Simulation summary

Compound, Symmetry, System, Functional, Remark, Workfunction [eV]
rhombohedral PtNi2Si3 (platinum nickel silicide), R3m, "(11-20) facet, 5.6-Å-thick slab", r²SCAN+rVV10, "doubtful: the cells may differ in a second way, such as a distortion that only some of them made, so their differences needn't come from the stated change", 4.99
intermetallic Co2Pt2NiAl, -, "(010)-cut slab, around 7 Å in thickness, indices relative to the ordered structure's axes, outermost Al exchanged for Cu", DFT-PBEsol, -, 5.05
rhombohedral intermetallic PtAgCu5Al (11-20) surface, R3m, 10.4-Å-thick slab, vdW-DF-C09, -, 4.74
monoclinic TaNbP2 (tantalum niobium phosphide), Pc, "(010) facet, 4.7-Å-thick slab", DFT-HSE06, doubtful, 4.57
orthorhombic intermetallic Mg2Y2Cu (010) surface, Ibam, 13.5-Å-thick slab, r²SCAN+D3(BJ)+SOC, -, 2.91
intermetallic BaAg, -, "(010)-cut slab, around 10 Å in thickness", BEEF-vdW, -, 2.77
Sr2Sn2Bi, -, "(110) film, about 9 Å thick (on the ordered crystal's own axes)", TM, -, 3.12
tetragonal intermetallic Sc4Rh5In (110) surface, P4/mmm, 9.1-Å-thick slab, DFT-PBEsol, -, 4.19
tetragonal TiTa2NbC4 (titanium tantalum niobium carbide), I-4m2, "(100) facet, 4.4-Å-thick slab", rev-vdW-DF2, -, 3.71
orthorhombic intermetallic SrLaAu3 (010) surface, Cmcm, 14.3-Å-thick slab, r²SCAN+SOC, doubtful, 2.65
orthorhombic Cr3CAs (110) surface, Cmcm, 11.2-Å-thick slab, DFT-r2SCAN, not the ground state; doubtful, 4.13
orthorhombic Pd2PtGe2 (palladium platinum germanide), Cmc21, "(010) facet, 20.4-Å-thick slab", DFT-r2SCAN, -, 4.61